With scalar-relativistic PBE0, we obtain for an isolated S⁰–Sn⁰ atom pair (lowest-energy state found, with respect to the isolated atoms) (remark: not checked against measurements) an interaction energy at a separation of 1.2 Å of 54.12 eV, an interaction energy at a separation of 1.3 Å of 35.03 eV, an interaction energy at a separation of 1.4 Å of 21.64 eV, an interaction energy at a separation of 1.5 Å of 12.25 eV, an interaction energy at a separation of 1.6 Å of 5.752 eV and an interaction energy at a separation of 1.8 Å of -1.496 eV.
With B2GP-PLYP-D3(BJ)//ωB97X-D3(BJ), we obtain for the gas-phase dissociative electron attachment e⁻ + SeMe → Se⁻ + CH3 (remark: not checked against measurements) a minimum energy thermochemically required for the reaction at 0 K of 0.67 eV.
Calculations on Sc(CH3CH(CH2)CH3)Br2(ad) + H(ad) → ScBr2(ad) + CH3CH(CH3)CH3(ad) (Al3Sc(111) slab, Al/Sc termination) with r2SCAN+rVV10//rev-vdW-DF2 (remark: the same calculation in rev-vdW-DF2 missed its lab check; the saddle is only one stage's, and another may be higher; DFT didn't follow the whole path) yield an activation energy relative to the separately adsorbed reactants of 0.78 eV.
With HSE06 on r2SCAN geometries, we obtain for a Ga atom (bonded to 4 O; 3.44 Å from the defect) at an O vacancy (charge +2; the missing O was bonded to 1 In, 1 Ga and 2 Zn; nearest metals Zn at 1.9 Å, Ga at 2.4 Å, Zn at 2.5 Å, In at 2.6 Å and Ga at 3.4 Å) in non-crystalline InGaZnO4 (remark: such values missed their lab check; a learned potential made the glass; includes a lasting rearrangement of the glass) a ⁷¹Ga C_Q of 12.2 MHz.
Calculations on Al(CH3)3 adsorbed on Ru(10-11) with detailed balance with unit sticking on rev-vdW-DF2 (remark: this method missed its lab check on binding energies; some starts fell apart, so it may be short-lived) yield a desorption rate constant at 200 °C, log10(k/s⁻¹) of -5.9, a desorption rate constant at 300 °C, log10(k/s⁻¹) of -1.7 and a desorption rate constant at 400 °C, log10(k/s⁻¹) of 1.2.
Calculations on Ge-site Cu (CuGe) in zinc-blende Ge0.5Si0.5 with DD-RSH-CAM yield a shortest Cu–Si separation, defect charge -1 of 2.25 Å, a Cu dopant offset from the lattice site at q = -1 of 0.04 Å, a shortest Cu–Si separation, defect charge -2 of 2.24 Å and a Cu dopant offset from the lattice site at q = -2 of 0.01 Å.
Calculations on a Ga atom (bonded to 6 O; 3.86 Å from the defect) at interstitial H (charge -1; as H on metal; nearest metals Zn at 1.6 Å, In at 1.9 Å, Ga at 2.8 Å, In at 2.9 Å and In at 2.9 Å) in amorphous In-Ga-Zn-O (In:Ga:Zn = 1:2:1) with HSE06 on r2SCAN geometries (remark: such values missed their lab check; a learned potential made the glass; usually not the lowest form at this charge) yield a ⁷¹Ga C_Q of 13.9 MHz.
Calculations on the GaS/Ga2S3 heterobilayer with polar α-In2Se3-type Ga2S3 (1×1-on-1×1 interface, polar layer strained to the common lattice, its dipole oriented away from the GaS adjoining its hexacoordinate side) with rev-vdW-DF2 (remark: not checked against measurements) yield a VBM relative to the vacuum level above of -6.328 eV and a conduction band edge E_c relative to the vacuum level on the upper side of -5.152 eV.
Calculations on the reaction Ru(C5H5)* + H2 → RuH* + CpH on methylated amorphous SiO2 (a model of SiOCH), with 2.8 Si-CH3 and 1.4 OH per nm², carrying the product of O-H* + RuCp2 → O-Ru(C5H5)* + CpH (cell footprint 1.45 nm²) with ωB97M-V//r2SCAN+rVV10 (remark: not checked against measurements; one patch of a glass that a learned potential made; the slab may have a lower form) yield an energy of the adsorbed products relative to the separated reactants of 0.13 eV, a net reaction energy with reactants and products at infinite separation of 2.78 eV and a desorption energy E_des of the gas-phase product of 2.65 eV.
Calculations on methoxo(methyl)bis(methylcyclopentadienyl)hafnium adsorbed on a full inhibitor layer of acetic acid (bound by AcOH → C2H3O2* + ½ H2; 7.4 per nm²), less one molecule per cell, on bare W(110) (1.48 nm² cell) with r2SCAN+rVV10 (remark: not checked against measurements) yield a molecular E_ads, negative for exothermic adsorption of -0.55 eV.
Calculations on perovskite NaTaO3 (stress-free, space group Pnma, pseudocubic axes a ≤ b ≤ c, single domain at 0 K and fixed strain) with r2SCAN+rVV10 with PBEsol's Born charges and ε∞ (remark: this method missed its lab check; the soft mode is very sensitive to the pseudopotentials) yield a zero-frequency relative permittivity along a of 128, a b-axis static dielectric constant of 128 and an ε_c(0) of 125.
Calculations on the ionization of aqueous CH2O2 to CHO2⁻ and H⁺ (ligand, in any protonation state: formate) with PBE0-D3(BJ)/SMD//B3LYP-D4 with no outer waters and a literature proton hydration energy (remark: the same calculation in ωB97M-V/SMD missed its lab check; the method's mean absolute error on like measurements is 3.8 log units) yield a dissociation constant (pKa, 25 °C) of 6.6.
With transition-state theory on ωB97M-V//r2SCAN+rVV10, we obtain for the reaction O-H* + HfCl4 → O-HfCl3* + HCl on amorphous TiO2 surface bearing 4.1 OH groups per nm² (supercell area 1.46 nm², p_gas = 10 Pa) (remark: not checked against measurements; one patch of a glass that a learned potential made; with estimated vibrations) an E_A (Arrhenius) for volatile product desorption at 250 °C of 0.51 eV and a log10 of the first-order rate constant for desorption of the gaseous product in s⁻¹ at 250 °C of 10.9.
Calculations on the Σ41 (540)[001] symmetric tilt grain boundary in diamond-cubic Si with DFT-r2SCAN (remark: may depend on the cell's size) yield a largest interstitial void radius, measured to the nearest nucleus of 2.55 Å.
With DFT-PBEsol, we obtain for MoAl5 (P6322) (r2SCAN structure) a ρ₀λ product along a (constant mean free path approximation) of 23.7 ×10⁻¹⁶ Ω m², a (ρ₀λ)_c, constant mean free path of 29.6 ×10⁻¹⁶ Ω m² and a ρ_0λ from the directionally averaged conductivity in the constant-mean-free-path approximation of 25.4 ×10⁻¹⁶ Ω m².
Calculations on CO on Mo(110) (1.12 nm² of surface per periodic cell) with rev-vdW-DF2 yield an electron work function at a surface coverage of 12.5 nm⁻² of 6.69 eV, a mean net charge per adsorbate from Bader analysis, coverage 12.5 per nm² of -0.38 e, an electron work function at a surface coverage of 14.3 nm⁻² of 7.20 eV and a mean net charge per adsorbate from Bader analysis, coverage 14.3 per nm² of -0.40 e.
With r2SCAN+SOC + Boltzmann transport with a constant mean free path, we obtain for ZrIn3 (I4/mmm, #139) (r2SCAN-relaxed structure) (remark: the same calculation in r2SCAN missed its lab check; so anisotropic that a polycrystal's value can lie far from the mean) an apparent carrier concentration from the magnitude of the mean Hall coefficient at 295 K of 5.41 ×10²² cm⁻³ and a Hall mobility μ_H at 295 K per nanometer of mean free path of 0.506 cm²/(V s).
Calculations on gas-phase InBr3(C2H4) fragmentation yielding InBr3 and C2H4 with ωB97M-V//ωB97X-D3(BJ) (remark: not checked against measurements) yield a bond dissociation energy at 0 K of 0.53 eV.
Calculations on the gas-phase dissociative ionization e⁻ + triazole → C2H2N3 (SMILES C1=NC=N[N]1) + H⁺ + 2 e⁻ (parent molecule: 1,2,4-triazole) with PBE0-D3(BJ)//ωB97X-D3(BJ) yield a minimum energy thermochemically required for the reaction at 0 K of 18.25 eV.
With DFT-r2SCAN, we obtain for an O atom (bonded to 3 In; 3.10 Å from the defect) at interstitial H (charge -1; as H on metal; nearest metals In at 1.9 Å, In at 2.1 Å, In at 3.6 Å, In at 3.7 Å and In at 3.8 Å) in a-InZnO (In:Zn = 2:1) (remark: such values missed their lab check; a learned potential made the glass; usually not the lowest form at this charge) a ¹⁷O quadrupole coupling constant (C_Q) of 3.83 MHz and a quadrupolar asymmetry parameter η_Q of 0.42.
Calculations on an O atom (bonded to 3 Al at 1.73 to 1.95 Å; 4.5 Å into the amorphous Al2O3 from the interface) in a stack of orthorhombic Hf0.5Zr0.5O2(100) film on an amorphous Al2O3 substrate with HSE06 ΔSCF (remark: atoms' shifts narrowly missed their lab check; one small model of the interface; the alloy is an ordered stand-in; includes this model's interface dipole) yield an O 1s BE shift (vs. mean line inside orthorhombic Hf0.5Zr0.5O2) of 0.75 eV.
Calculations on Na hopping between interstitial positions in theta-aluminium oxide (path: the lowest for long-range travel along one line, charge +1) with DFT-PBEsol (remark: a rival form or path lies close; not checked against measurements) yield a migration volume (positive if pressure raises the barrier) of 1.0 Å3, a dE_m/dε for in-plane biaxial strain, (001) plane (ε > 0 in tension) of 3 meV/% and a strain sensitivity of the diffusion (migration) barrier, ∂E_m/∂ε, uniaxial stress along [100], tension positive of 28 meV/%.
Calculations on the gas-phase dissociative ionization e⁻ + C6F12O → i-C3F7⁺ + CF3CF2CO + 2 e⁻ (parent molecule: perfluoro(2-methyl-3-pentanone)) with PBE0-D3(BJ)//ωB97X-D3(BJ) yield a minimum energy thermochemically required for the reaction at 0 K of 13.06 eV.
Calculations on a Zr atom (bonded to 1 H at 1.97 Å and 7 O at 2.03 to 2.38 Å; bonded to the added H; 1.0 Å into the orthorhombic Hf0.5Zr0.5O2 from the interface) at interstitial H (charge -1; 1.1 Å into the orthorhombic Hf0.5Zr0.5O2 from the interface) in a stack of orthorhombic Hf0.5Zr0.5O2(100) film on an amorphous SiO2 substrate with HSE06 ΔSCF (remark: atoms' shifts narrowly missed their lab check; one small model of the interface; the alloy is an ordered stand-in) yield a core-level Zr 3d binding-energy shift (relative to the mean line inside the orthorhombic Hf0.5Zr0.5O2 without the defect) of -0.72 eV.
Calculations on the gas-phase reaction [YCl3]2 → 2 YCl3 with a collision-limit estimate on ωB97M-V//PBE0-D3(BJ) (remark: not checked against measurements) yield a log10(k∞,max/s⁻¹) at 200 °C of -4.7, a log10(k∞,max/s⁻¹) at 300 °C of -0.6 and a log10(k∞,max/s⁻¹) at 400 °C of 2.2.
Calculations on a single Rh adatom on bare AlN(10-10) (unreacted with the surface) with rev-vdW-DF2 (remark: the same calculation in r2SCAN+rVV10 missed its lab check) yield a single-atom adsorption strength relative to the gas-phase atom (higher = more strongly bound) of 3.67 eV.
Calculations on a bilayer of GaSe-type In2SSe (Se-In-In-S from the bottom) on InSe in AbbA BccB stacking (stacking sequence read from the bottom up, capital letters denote anions, lattice-matched by strain) with rev-vdW-DF2 with spin-orbit coupling (remark: not checked against measurements) yield a VBM energy at 0.19 of the way from Γ to K, with the vacuum level above the slab set to zero of -6.100 eV, a layer-projected weight of the valence band maximum (VBM) on layer 1 from the bottom of 48 %, a layer-projected weight of the valence band maximum (VBM) on layer 2 from the bottom of 52 %, a conduction band minimum at Γ relative to the top vacuum level of -5.126 eV, a fraction of the CBM state localized on layer 1 from the bottom of 40 % and a fraction of the CBM state localized on layer 2 from the bottom of 60 %.
With ωB97M-V//ωB97X-D3(BJ), we obtain for the gas-phase dissociative ionization e⁻ + SiF3(Me-amd) → SiF3 + Me-amd⁺ (rearranged) + 2 e⁻ (Me-amd: N,N'-dimethylacetamidinato) (remark: not checked against measurements) a minimum energy thermochemically required for the reaction at 0 K of 12.97 eV.
Calculations on the gas-phase dissociative electron attachment e⁻ + ZrF(OH)3 → Zr(OH)3⁻ + F with PBE0-D3(BJ)//ωB97X-D3(BJ) (remark: not checked against measurements) yield a minimum energy thermochemically required for the reaction at 0 K of 6.33 eV.
Calculations on the gas-phase dissociation RuI(CO)⁺ → RuI + CO⁺ with ωB97M-V//ωB97X-D3(BJ) (remark: not checked against measurements) yield a dissociation energy at 0 K of 7.68 eV.
Calculations on the 12 O atoms (those within 4 Å of the defect) at an O vacancy holding one H (charge +1; as H on metal; the missing O was bonded to 1 In and 2 Ga; nearest metals Ga at 1.8 Å, In at 2.2 Å, Ga at 2.3 Å, Ga at 3.4 Å and Ga at 3.7 Å) in a-InGaO (In:Ga = 1:5) with DFT-r2SCAN (remark: not checked against measurements; a learned potential made the glass; without the cell's charged background, about 0.2 eV higher per unit of positive charge) yield a site-averaged initial-state O 1s CLBE shift relative to the same sites without the defect of 0.08 eV.
Calculations on N on Si's site next to a vacancy of Si in 4H-SiC (P63mc) (in the lowest form on its migration path) with DD-r2SCAN (remark: not checked against measurements) yield a charge-state -2 relaxation volume, Fermi level pinned to the valence band edge of -8.4 Å3 and a relaxation volume for q = -2, E_F at the CBM of -9.4 Å3.